Calculated properties

At the DFT (LDA) level, PdGeS4 in P2/m shows a volume of 19 Å³/atom.
At the HSE12 level, K4Be4AsP3 in Imm2 shows a volume of 21 Å³/atom.